crystal & method & electric field at α$_{p}$ = 10⁴ cm⁻¹ [MV/cm] \\
\hline
1-micrometre layer of InP containing 1 × 10¹⁵ dopant atoms per cubic centimetre & PBE bands matched to HSE06, with golden-rule ionisation and PBE phonon scattering in an energy-diffusion equation & 0.392 \\
0.8-micrometre layer of In$_{4}$AsP$_{3}$ containing 1 × 10¹⁵ dopant atoms per cubic centimetre & PBE bands matched to HSE06, with golden-rule ionisation and PBE phonon scattering in an energy-diffusion equation & 0.373 \\
1 × 10¹⁶ cm⁻³ doped, 0.97 µm thick Ga$_{3}$InP$_{4}$ layer & PBE bands matched to HSE06, with golden-rule ionisation and PBE phonon scattering in an energy-diffusion equation & 0.503 \\
2.2 × 10¹⁶ cm⁻³ doped, 1.4 µm thick GaIn$_{3}$P$_{4}$ layer & PBE bands matched to HSE06, with golden-rule ionisation and PBE phonon scattering in an energy-diffusion equation & 0.486 \\
1-micrometre layer of Al$_{3}$GaAs$_{4}$ containing 1 × 10¹⁵ dopant atoms per cubic centimetre & PBE bands matched to HSE06, with golden-rule ionisation and PBE phonon scattering in an energy-diffusion equation & 0.469 \\